DFT results

Compound & Space group & System & Functional & Remark & Result & experimental value \\
\hline
V2SrO6 & C2/m, no. 12 & (110) surface plane, 13.4 Å thick layer & DFT-PBEsol & - & computed band gap 2.39 eV & - \\
Mg2LaSi2 & I4/mmm & - & LAK & - & density of states within about 0.4 eV of the Fermi level 0.396 states/eV per atom & - \\
Al5InN5As & Cm & - & MACE-MPA-0 (machine-learned potential) & - & bulk modulus 154 GPa & - \\
Mo5W4Nb & P4/mmm, no. 123 & neutral Nb vacancy defect, 40 atoms per supercell & DFT-PBEsol & - & density of states within about 0.4 eV of the Fermi level 0.627 states/eV per atom & - \\
Al4AgIrSc2 & Pm, no. 6 & - & DFT-r2SCAN & - & volume 17.5 Å³/atom & - \\
La2Sb & P4/nmm & (101) surface, 16.4 Å film & DFT-r2SCAN & - & surface energy 0.98 J/m2 & - \\
α-TeO2 & P41212 & H substituting for O, 1 in 16 & DFT-r2SCAN & doubtful & largest spin moment on one atom 0.128 μB & - \\
InSc3Y2N6 & C2, no. 5 & neutral Y on the Sc site (site 1 of 3), 36 atoms per supercell & DFT-r2SCAN & - & mean outward shift of the defect site's first shell of neighbours 0.069 Å; largest shift of a host atom 0.071 Å & - \\
HfCo2Si2 & I4/mmm, no. 139 & substitutional Ca impurity at the Hf site, 1 of 5 replaced & BLYP & doubtful: it includes the strain energy of another functional's geometry & substitution energy 0.13 eV & - \\
Cu5Ag & Amm2, no. 38 & (010) surface plane, 7.9 Å thick layer & DFT-r2SCAN & - & work function 4.35 eV & - \\
Sn2AgNi3Sb & Cm, no. 8 & (010) surface plane, 6.2 Å thick layer & DFT-PBEsol & - & density of states within about 0.2 eV of the Fermi level 0.544 states/eV per atom & - \\
Zn2AuLa & Cmcm, no. 63 & - & DFT-PBEsol & without LO-TO splitting & highest zone-center phonon 193 cm-1 & - \\
Al2MgSe4 & I-42m, no. 121 & substitutional Sb impurity at the Se site, 1 of 20 replaced & MACE-MPA-0 (machine-learned potential) & - & substitution energy 2.36 eV & - \\
MgAgInSeS2 & Cm & - & DFT-r2SCAN & - & formation energy -0.88 eV/atom & - \\
Cd2Pb5Se2Te5 & Cm, no. 8 & substitutional Sb impurity at the Te site (site 4 of 5), 1 of 15 replaced & DFT-HSE06 & doubtful & net spin moment of the cell 1 μB & - \\
WVO4 & I41md & (110) surface, 9.4 Å film & OFR2 & doubtful: it includes the strain energy of another functional's geometry & surface energy 1.27 J/m2 & - \\
SrO2 & Cmcm, no. 63 & - & DFT-PBEsol & - & formation energy -1.95 eV/atom & SrO2 (I4/mmm): formation enthalpy = -633.4 kJ/mol (298 K) \\
SnCd2O4 & C2/m, no. 12 & - & HISS+SOC & - & computed smallest direct gap 2.880 eV; hole mass (harmonic mean over directions) 1.502 m_e & - \\
Ag4Ni5CoRh2 & P1, no. 1 & - & HSE12s & - & computed band gap 0.00 eV & - \\
CdTe & Pbca & (110) surface, 9.0 Å film & r²SCAN+rVV10 & - & surface energy 0.39 J/m2 & - \\
CuAuCaGe2 & I-4m2, no. 119 & (100) surface plane, 8.5 Å thick layer & r²SCAN+SOC & - & work function 4.18 eV & - \\
Pd2B & Pnnm, no. 58 & (110) surface plane, 6.9 Å thick layer & vdW-DF & doubtful: it includes the strain energy of another functional's geometry & surface energy 1.26 J/m2 & - \\
MgHgZn2Se4 & I-4 & - & DFT-HSE06 & - & computed band gap 1.86 eV & - \\
SnHgCu2Se2Te2 & Fmm2, no. 42 & neutral Cu vacancy defect, 32-atom simulation cell, with respect to the elemental phases & PET-MAD-S 1.6 (machine-learned potential) & - & formation energy 0.22 eV & - \\